Rh(001) on ReO3(110) (rhenium trioxide structure) by r²SCAN+rVV10 -> metal–substrate distance 1.50 Å
tin monoxide (001) (litharge structure)/ruthenium(0001) interface by r²SCAN+rVV10 -> metal–substrate distance 2.35 Å
hafnium oxide (101) (tetragonal zirconia structure)/chromium(110) interface by r²SCAN+rVV10 -> metal–substrate distance 1.20 Å
titanium disilicide (010) (C54 structure)/tungsten(110) interface by r²SCAN+rVV10 -> metal–substrate distance 1.82 Å
lead(II) oxide (001) (litharge structure)/platinum(001) interface by r²SCAN+rVV10 -> metal–substrate distance 2.15 Å
W(110) on Sc2O3(110) (bixbyite structure) by r²SCAN+rVV10 -> metal–substrate distance 1.78 Å
barium sulfate (100) (baryte structure)/cobalt(0001) interface by r²SCAN+rVV10 -> metal–substrate distance 2.06 Å
barium tungstate (101) (scheelite structure)/molybdenum(110) interface by r²SCAN+rVV10 -> metal–substrate distance 2.32 Å